CoFePtNi in P2/m; DFT-HSE06; density of states within about 0.4 eV of the Fermi level 0.339 states/eV per atom; spin polarisation near the Fermi level -44.83 %; largest spin moment on one atom 3.418 μB
HfCo4Al3 in P4/mmm, niobium replacing hafnium, site fraction 1/4; DFT-r2SCAN; density of states within about 0.4 eV of the Fermi level 0.401 states/eV per atom; spin polarisation near the Fermi level 48.41 %; net spin moment of the cell 6.576 μB; largest spin moment on one atom 0.620 μB
Zr3V2C5 in C2/m, nitrogen replacing carbon (next to 3 V and 3 Zr), site fraction 1/15; DFT-HSE06; density of states within about 0.4 eV of the Fermi level 0.237 states/eV per atom
TaSn2S4Se2 in C2/m, neutral interstitial selenium, supercell size: 27 atoms; vdW-DF; density of states within about 0.4 eV of the Fermi level 0.264 states/eV per atom
ScHfZr2N in P2/m, W substituting for Zr, 1 in 12; r²SCAN+SOC; density of states within about 0.4 eV of the Fermi level 0.840 states/eV per atom
TaMoN in P4/nmm, lanthanum replacing tantalum, 25% La substitution; r²SCAN+SOC; density of states within about 0.4 eV of the Fermi level 0.329 states/eV per atom
Hf3Zr2C4N in R-3m, neutral hafnium vacancy (site 1 of 2), supercell size: 30 atoms; DFT-PBEsol (remark: doubtful: it relaxed to a cell whose proportions differ from the given one's by over 8%); density of states within about 0.4 eV of the Fermi level 0.286 states/eV per atom
Hf2ZrSnSe8 in P2/m, sulfur replacing selenium (site 2 of 4), site fraction 1/16; rVV10; density of states within about 0.4 eV of the Fermi level 0.206 states/eV per atom
Zr2TaGe2 in P4/mbm; BEEF-vdW; density of states within about 0.4 eV of the Fermi level 0.503 states/eV per atom
HfCr3 in C2/m, titanium replacing hafnium (16-fold site), site fraction 1/9; r²SCAN+SOC; density of states within about 0.4 eV of the Fermi level 0.729 states/eV per atom
KAg3Cl6 in Cmmm; DFT-PBEsol; density of states within about 0.4 eV of the Fermi level 0.362 states/eV per atom
PtPd9Ag2 in P4/mmm; DFT-r2SCAN; density of states within about 0.4 eV of the Fermi level 1.262 states/eV per atom
Au6Ag2Zn3 in C2/m, Mg substituting for Ag, 1 in 6; r²SCAN+SOC; density of states within about 0.4 eV of the Fermi level 0.256 states/eV per atom
orthorhombic PdSi, arsenic replacing silicon, site fraction 1/16; DFT-r2SCAN; density of states within about 0.4 eV of the Fermi level 0.281 states/eV per atom
Sr2Mn3As2O2 in C2/m, antimony replacing arsenic, site fraction 1/8; DFT-r2SCAN; density of states within about 0.4 eV of the Fermi level 0.321 states/eV per atom; spin polarisation near the Fermi level -9.42 %; net spin moment of the cell 54.67 μB; largest spin moment on one atom 4.265 μB
CaCu3S3 in R-3, strontium replacing calcium, site fraction 1/8; DFT-HSE06; density of states within about 0.4 eV of the Fermi level 0.468 states/eV per atom